Crystal  Space group  System  Functional  Remark  Result
nickel boride (Ni2B)  I4/mcm, No. 140  averaged over orientations, single crystal with fully diffuse surfaces  r²SCAN + a Boltzmann size-effect model  not checked against measurements; its bulk resistivity comes from a calculation that missed its lab check  thin-film resistivity at 295 K (5 nm thick) 16.8 μΩ cm; thin-film resistivity at 295 K (10 nm thick) 12.6 μΩ cm; thin-film resistivity at 295 K (20 nm thick) 10.4 μΩ cm; thin-film resistivity at 295 K (50 nm thick) 9.09 μΩ cm
the reaction SiCl3OCH3* → CH3O* + SiCl3* on Si-terminated NbSi2(10-12)  -  -  rev-vdW-DF2  DFT didn't follow the whole path  O-Si distance in the transition state (breaking bond) 1.75 Å; magnitude of the transition state's imaginary frequency (rigid slab) 33 cm-1; net Bader charge on the adsorbate in the transition state -0.40 e; zero-point correction to the forward barrier -0.02 eV
amorphous InGaZnO4 of low density (5.24 g/cm³)  -  O atom (of a hydroxyl; neighbours Ga at 1.93 Å (which has 4 O), In at 2.36 Å (6 O), Zn at 2.44 Å (5 O); H at 0.967 Å; 0.97 Å from the defect) at interstitial H (charge +1; as a hydroxyl; nearest metals Ga at 2.5 Å, Zn at 2.7 Å, In at 2.9 Å, Ga at 3.0 Å and In at 3.0 Å)  r2SCAN  not checked against measurements; a learned potential made the glass; without the cell's charged background, about 0.2 eV higher per unit of positive charge; with the core hole its sign may differ  initial-state O 1s binding-energy shift (relative to its element's mean in the defect-free film) 1.23 eV; initial-state O 1s binding-energy shift (relative to the same atom without the defect) 1.69 eV
Ru at the Σ5 symmetric tilt grain boundary on the (210) plane with [001] tilt axis in fcc Cu  -  one solute atom per 0.86 nm²  PBEsol  the same calculation in r2SCAN missed its lab check  segregation energy from a substitutional site in bulk Cu (negative if bound) (most stable site) -0.07 eV
clean wurtzite ZnO(10-10)  -  surface Zn atom (bonded to 3 O, and to N of the adsorbate; 0.1 Å above the adsorbate-free surface's top heavy atom; one of 2 alike) beside the adsorbed product of the step Hf(NEtMe)4 → Hf(NEtMe)3* + NEtMe*, coverage 0.75 per nm²  r²SCAN ΔSCF on r²SCAN+rVV10 geometries  its lab check passed, but had no case like this; its calibration, in a metal, may not carry over; the product may have lower forms  core-level Zn 2p3/2 binding energy (from the vacuum level of the adsorbate-free surface, calibrated to one measured line) 1026.05 eV
aqueous-phase hydrolysis of the Si-O linkage by water in the SiF3-OSi(OH)F2 cluster representing SiO2  -  3 further explicit waters, in pure water, associative path  PBE0-D3(BJ)/SMD//B3LYP-D4  this method missed its lab check  Gibbs energy barrier at 25 °C (largest rise from the reactants or any minimum reached first) 27.6 kJ/mol; log10 of the Eyring rate per bond in s⁻¹ (25 °C, in pure water) 8.0
Br loss from RuCl2Br2⁺ to give RuCl2Br⁺ in the gas phase  -  -  ωB97M-V//ωB97X-D3(BJ)  not checked against measurements; a ground state's spin is unsure  dissociation energy at 0 K 1.89 eV
interstitial oxygen in a monoclinic HfO2(001) stack between TaN(001) electrodes  -  1.9 Å from the electrode's outer plane at interface 1, 7.5×10¹³ per cm²  r2SCAN  one site in one model; the defect moves or rebonds away from this site; not checked against measurements  formation energy at the electrode's Fermi level (against O2 molecules) -6.36 eV
amorphous indium gallium zinc oxide (In:Ga:Zn = 2:1:3 in atomic ratio) with interstitial fluorine  -  at a site where it rests at charge -1 as a fluoride ion, with F bonded to Ga at 2.00 Å, Zn at 2.05 Å, In at 2.37 Å, Fermi level at the conduction band minimum, against ½F2  DD-PBE0  a learned potential made the glass; not checked against measurements; one site in one model  formation energy (charge -1) -3.18 eV
bare ruthenium(0001)  -  (ethylcyclopentadienyl)(pyrrolyl)ruthenium adsorbed on a full inhibitor layer of (dimethylamino)trimethylsilane (bound by SiMe3(NMe2) → SiC5H14N* + ½ H2; 1.9 per nm²), less one molecule per cell,, 1.57 nm² cell  r²SCAN+rVV10  -  shortest distance from the molecule's N to the surface's Ru 2.10 Å; shortest distance from the molecule's Ru to the surface's Ru 2.63 Å; height of the precursor's Ru above the undisturbed layer's top heavy atom -2.4 Å; net Bader charge of the adsorbed molecule -0.35 e
aqueous [In(C6H5O7)(OH)(H2O)2]⁻  -  octahedral, singlet, ligand bound by 1 alcohol OH and 2 carboxyl O, protonated at coordinated alcohol O; ligand, in any protonation state: citrate  B3LYP-D4/C-PCM with 12 explicit outer waters  -  mean bond length from In to the ligand's carboxyl O 2.198 Å; mean bond length from In to the ligand's alcohol OH 2.243 Å; mean bond length from In to hydroxide 2.086 Å; mean bond length from In to water 2.202 Å; number of hydrogen bonds donated to the outer waters 4; number of hydrogen bonds accepted from the outer waters 10
In(SH)⁻ formation through loss of neutral SH in DEA to gaseous In(SH)2  -  -  CCSD(T)//ωB97X-D3(BJ)  not checked against measurements  thermochemical threshold energy at 0 K 0.87 eV
amorphous indium gallium zinc oxide (In:Ga:Zn = 4:1:1 in atomic ratio) with interstitial oxygen  -  at a site where it rests at charge 0 as a peroxide ion, with O bonded to In at 2.21 Å, In at 2.24 Å, and O bonded to In at 2.16 Å, In at 2.19 Å, In at 2.36 Å  HSE06  a learned potential made the glass; not checked against measurements, and a related check on crystals missed; a single hole may be bound too weakly; one site in one model; includes a lasting rearrangement of the glass  transition level below conduction band (0/-1) 0.25 eV; transition level below conduction band (-1/-2) 1.04 eV; transition level above valence band (0/-1) 1.96 eV; transition level above valence band (-1/-2) 1.16 eV
perovskite BaTiO3 with 6 Zr for Ti in 8 formula units  -  one quasi-random cell, stress-free  LDA  not checked against measurements  energy relative to 0.25 perovskite BaTiO3 + 0.75 perovskite BaZrO3 39.1 meV per formula unit
amorphous In-Ga-Zn-O (In:Ga:Zn = 2:1:1)  -  O atom (bonded to 2 In, 1 Ga and 1 Zn; 2.88 Å from the defect) at interstitial H (charge +1; as a hydroxyl; nearest metals In at 2.5 Å, Ga at 2.7 Å, In at 2.7 Å, In at 2.8 Å and In at 3.1 Å)  LAK on r²SCAN geometries  such values missed their lab check; a learned potential made the glass  quadrupole coupling C_Q of ¹⁷O -0.82 MHz
vacancy of Hf beside a vacancy of S in free-standing monolayer 1T-HfS2  -  -  r²SCAN+rVV10  one charge is never the lowest in HSE06 (negative U); such values missed their lab check  transition level above valence band (+2/+1) 0.48 eV; transition level below conduction band (+2/+1) 1.15 eV; transition level relative to the vacuum level (+2/+1) -6.23 eV; transition level above valence band (+1/0) -0.12 eV; transition level below conduction band (+1/0) 1.74 eV; transition level relative to the vacuum level (+1/0) -6.83 eV
4H-SiC  P63mc, No. 186  S_Si, 4H polytype, charge +2, on the Si site with 4 C at 1.88 to 1.89 Å  r2SCAN  such values missed their lab check; the frozen core may make Si's shifts 10 to 20% too large  initial-state Si 2p binding-energy shift from the perfect crystal (mean over 11 atoms 3.1 Å from the defect's centre) 0.95 eV
InMe3 adsorbed on a free monolayer of MoS2, with one top S in 16 missing  -  coverage 0.72 per nm², intact  r²SCAN+rVV10  not checked against measurements  adsorption energy (negative if bound) -0.66 eV
α-cristobalite SiO2(101) surface with 4.9 single silanol groups per nm²  -  C atom (in C9H27N3Sn; bonded to 3 H and C; one of 2 alike) of reacted Sn(iPr)(NMe2)3 (turned into C9H27N3Sn (with H2 from the slab, on O)), coverage 0.61 per nm²  r²SCAN on r²SCAN+rVV10 geometries  other products may be lower  Bader charge of C (ground state) 0.03 e; Bader charge of C (with the core hole, counting its charge) -1.13 e; adsorbate's gain of Bader electrons with the core hole (which overstates the charge transfer) 0.07; range of the initial-state C 1s shifts over the like atoms (highest less lowest) 0.32 eV
substitutional Si on W sites at the WSi2(110)/TiN(111) interface (tetragonal WSi2, N-terminated TiN)  -  one antisite atom per 0.71 nm², matched at 4:9 surface cells, rotated by 0.2°, TiN strained by 1.2% and 0.4%  r2SCAN  not checked against measurements; an idealized interface, with no sites tried inside the TiN  free-surface segregation energy from a substitutional site in bulk WSi2 (negative if bound) (antisite atom on the TiN fracture surface) -7.81 eV
reaction Cu(hfac)2* → Cu(CF3C(O)CC(CF3)O)(hfac)* + H* on Al-terminated θ-CuAl2(001) precovered with 3.8 C2H5 per nm²  -  1.83 nm² cell, hfac: hexafluoroacetylacetonate  rev-vdW-DF2  this method missed its lab check on clean surfaces' barriers; the barrier may be too high, as the path starts above the reactants' lowest state; the layer rearranges into a higher form than its reference, and a lower one may exist; it binds differently on the clean surface  energy of the transition state less that on the clean surface, both relative to the gas 1.92 eV
aqueous-phase ligand exchange between [WOF2(OH)(H2O)2] and HF yielding [WOF3(H2O)2] + H2O  -  -  r²SCAN-D4/SMD//B3LYP-D4 with no outer waters  not checked against measurements, and ωB97M-V/SMD's mean absolute error on binding constants is 8.1 log units  log10 of the equilibrium constant at 25 °C 6.9
gas-phase electron-impact dissociative ionization e + SOI2 → SI2⁺ + O + 2e  -  -  ωB97M-V//ωB97X-D3(BJ)  not checked against measurements  thermochemical threshold energy at 0 K 12.50 eV
gas-phase dissociative ionization e⁻ + BMe2(OMe) → BMe2⁺ + OCH3 + 2 e⁻  -  -  B2GP-PLYP-D3(BJ)//ωB97X-D3(BJ)  not checked against measurements  thermochemical threshold energy at 0 K 11.80 eV
gaseous Pd(OH)⁺  -  triplet, cation of: hydroxopalladium  ωB97X-D3(BJ)  -  Hirshfeld charge on the Pd atom 0.93 e; Hirshfeld charge on the hydroxo ligand 0.08 e; Hirshfeld spin population on the Pd atom 1.22; Hirshfeld spin population on the hydroxo ligand 0.78
Al-Mo compound Al8Mo3  C2/m, No. 12  off-center substitutional Cl at the Mo site, the 4i Mo site, cell with β = 101°  LAK + defect scattering theory  not checked against measurements; only the initial slope, as a whole at.% may add far less; may not be converged with the cell's size  residual resistivity in the dilute limit (averaged over directions) 16000 μΩ cm per at.%
Rh(211) with adsorbed CHCH2CHC  -  -  rev-vdW-DF2  -  net Bader charge on the adsorbate -0.45 e; work function change on adsorption (one adsorbate per 1.07 nm²) -0.42 eV; highest harmonic wavenumber of the adsorbate 2981 cm-1
gallium nitride (GaN)  P63mc, No. 186  wurtzite structure, in uniaxial strain normal to (11-20), lateral lattice held  PBEsol  -  true tensile stress (at 18% tensile strain) 36.9 GPa; true tensile stress (at 21% tensile strain) 38.5 GPa; true tensile stress (at 24% tensile strain) 39.2 GPa; true tensile stress (at 27% tensile strain) 39.0 GPa; true tensile stress (at 30% tensile strain) 38.1 GPa
the reaction Mo(NH2)F5* → Mo(NH)F5* + H* on Mo/N-terminated β-Mo2N(001)  -  -  optB88-vdW//rev-vdW-DF2  the same calculation in rev-vdW-DF2 missed its lab check  activation barrier from the adsorbed reactant 1.26 eV
indium phosphide (InP)  F-43m, No. 216  in biaxial tension in (100), equal strains in the plane, free along its normal  PBEsol  not checked against measurements  ideal biaxial strength (first peak of the true stress) 8.72 GPa; engineering biaxial strain at the peak stress 18 %
CH3NC(CH3)NCH adsorbed on Ir(111)  -  -  rev-vdW-DF2  -  net Bader charge on the adsorbate -0.33 e; work function change on adsorption (one adsorbate per 1.03 nm²) -1.73 eV; highest harmonic wavenumber of the adsorbate 3055 cm-1
Cu2O(100) with 5.6 bridging OH/nm² (model of native copper oxide)  -  MoCl5 adsorbed on a full inhibitor layer of acetic acid (bound by AcOH + OH* → C2H3O2* + H2O; 5.6 per nm²), less one molecule per cell,, 1.43 nm² cell, gas at 10 Pa  transition-state theory on rev-vdW-DF2//r²SCAN+rVV10  not checked against measurements; with estimated vibrations  log10 of the equilibrium fractional coverage by the intact molecule, ignoring reactions (400 °C) -8.1